Simulation summary

[r2SCAN meta-GGA] MgScSe2 (R-3m): density of states within about 0.2 eV of the Fermi level = 0.525 states/eV per atom, mean Fermi velocity = 3.832 10⁵ m/s, Drude plasma energy (mean over directions) = 3.521 eV, Drude plasma energy (in the basal plane) = 3.864 eV, Drude plasma energy (along c) = 2.706 eV, resistivity times mean free path, ρλ (mean over directions) = 17.46 10⁻¹⁶ Ω m²
[WC] tetragonal Ag₂AsS₄Zn (I4̄2m): density of states within about 0.2 eV of the Fermi level = 0.331 states/eV per atom
[GGA-PBEsol] orthorhombic copper germanium sulfide (Cu₂GeS₃) (Imm2): density of states within about 0.2 eV of the Fermi level = 0.097 states/eV per atom, energy relative to the Cmc21 structure = -7.290 meV/atom
[r2SCAN+SOC] tetragonal Ge₂Ni₂PdV (P4mm), at 15 GPa: density of states within about 0.2 eV of the Fermi level = 0.783 states/eV per atom
[r2SCAN meta-GGA] cubic GaIrRuV (F4̄3m): density of states within about 0.2 eV of the Fermi level = 0.679 states/eV per atom, mean Fermi velocity = 1.778 10⁵ m/s, spin polarisation near the Fermi level = 97.01 %, largest spin moment on one atom = 1.081 μB
[DFT-LDA] ZrCdGa2 (P4/mmm): density of states within about 0.2 eV of the Fermi level = 0.289 states/eV per atom, mean Fermi velocity = 7.878 10⁵ m/s
[GGA-PBEsol] orthorhombic AuSnZnZr (Pmmm): density of states within about 0.2 eV of the Fermi level = 0.353 states/eV per atom, mean Fermi velocity = 6.240 10⁵ m/s, shear modulus (Hill average) = 53.74 GPa, Young's modulus (Hill average) = 140.5 GPa, Drude plasma energy (mean over directions) = 4.726 eV, resistivity times mean free path, ρλ (mean over directions) = 15.94 10⁻¹⁶ Ω m²
[r2SCAN meta-GGA] tetragonal Au₂In₃Ir (P4/mmm), lattice parameters set to Mg₃IrAu₂ values: density of states within about 0.2 eV of the Fermi level = 0.378 states/eV per atom
[GGA-PBEsol] monoclinic Ge₂Pt₂Si (Cm): density of states within about 0.2 eV of the Fermi level = 0.334 states/eV per atom
[rSCAN] trigonal MgPd₃Pt₂ (P3̄m1), lattice parameters set to MgPd₃Ag₂ values: density of states within about 0.2 eV of the Fermi level = 0.863 states/eV per atom
[HSE03+SOC] tetragonal AgAu₂Ga (I4/mmm), lattice parameters set to Pt₂AgGa values: density of states within about 0.2 eV of the Fermi level = 0.249 states/eV per atom
[GGA-PBEsol] tetragonal Ba₂Sn (I4/mmm): density of states within about 0.2 eV of the Fermi level = 1.015 states/eV per atom, mean Fermi velocity = 3.874 10⁵ m/s, Drude plasma energy (mean over directions) = 3.411 eV, Drude plasma energy (in the basal plane) = 3.852 eV, resistivity times mean free path, ρλ (mean over directions) = 20.77 10⁻¹⁶ Ω m², resistivity times mean free path, ρλ (in the basal plane) = 16.26 10⁻¹⁶ Ω m²
[DFT-LDA] tetragonal AuTiZr (I4mm) (remark: doubtful: the average over energy may be far from the value at the Fermi level itself, and can even change the other way): density of states within about 0.2 eV of the Fermi level = 0.644 states/eV per atom
[DFT-LDA] D022 Ni₃V (I4/mmm), (001) in-plane biaxial strain of +1.5%, no out-of-plane cell relaxation: density of states within about 0.2 eV of the Fermi level = 0.693 states/eV per atom, mean Fermi velocity = 2.631 10⁵ m/s
[MS-B86bl] tetragonal IrMo (P4/mmm): density of states within about 0.2 eV of the Fermi level = 0.496 states/eV per atom, mean Fermi velocity = 7.403 10⁵ m/s, Drude plasma energy (mean over directions) = 7.518 eV, Drude plasma energy (in the basal plane) = 7.762 eV, Drude plasma energy (along c) = 7.006 eV, resistivity times mean free path, ρλ (mean over directions) = 7.574 10⁻¹⁶ Ω m²
[GGA-PBEsol] MgPtPdAl (F-43m): density of states within about 0.2 eV of the Fermi level = 0.383 states/eV per atom, mean Fermi velocity = 8.643 10⁵ m/s, shear modulus (Hill average) = 34.73 GPa, Young's modulus (Hill average) = 96.87 GPa, elastic constant C11 = 163.7 GPa, elastic constant C12 = 147.7 GPa